DFT results

[r²SCAN+rVV10] non-crystalline C90H10 (at.%, 2.359 g/cm3) (remark: a learned potential made the glass): elastic modulus = 307 GPa, average coordination number = 3.23, mean bond distance = 1.454 Å, per-atom formation energy = 0.500 eV atom⁻¹, hydrostatic pressure P = 3.9 GPa
[r²SCAN+rVV10] amorphous C75B25 at 3.028 g/cm³ (remark: a learned potential made the glass): elastic modulus = 568 GPa, average coordination number = 3.92, mean bond distance = 1.568 Å, per-atom formation energy = 0.536 eV atom⁻¹, hydrostatic pressure P = 17 GPa
[r²SCAN+rVV10] non-crystalline Si40N50H10 (at.%, 2.957 g/cm3) (remark: a learned potential made the glass): elastic modulus = 239 GPa, mean bond distance = 1.767 Å, per-atom formation energy = -0.921 eV atom⁻¹, hydrostatic pressure P = 0.49 GPa
[r²SCAN+rVV10] non-crystalline Si5C95 (2.985 g/cm3) (remark: a learned potential made the glass): elastic modulus = 560 GPa, average coordination number = 3.70, mean bond distance = 1.570 Å, per-atom formation energy = 0.640 eV atom⁻¹, hydrostatic pressure P = 2.1 GPa
[r²SCAN+rVV10] non-crystalline Si53N40O7 (2.881 g/cm3) (remark: a learned potential made the glass): elastic modulus = 204 GPa, average coordination number = 3.47, mean bond distance = 1.873 Å, per-atom formation energy = -0.951 eV atom⁻¹, hydrostatic pressure P = 1.3 GPa
[r²SCAN+rVV10] amorphous H38C27Si24N11 at 2.478 g/cm³ (remark: a learned potential made the glass): elastic modulus = 185 GPa, average coordination number = 3.78, mean bond distance = 1.797 Å, per-atom formation energy = -0.163 eV atom⁻¹, hydrostatic pressure P = 9.4 GPa
[r²SCAN+rVV10] amorphous Si64C19H12N5 at 2.331 g/cm³ (remark: a learned potential made the glass): elastic modulus = 132 GPa, mean bond distance = 2.111 Å, per-atom formation energy = 0.106 eV atom⁻¹, hydrostatic pressure P = -3.0 GPa
[r²SCAN+rVV10] non-crystalline Si58N42 (2.828 g/cm3) (remark: a learned potential made the glass): elastic modulus = 201 GPa, average coordination number = 3.59, mean bond distance = 1.924 Å, per-atom formation energy = -0.650 eV atom⁻¹, hydrostatic pressure P = 0.84 GPa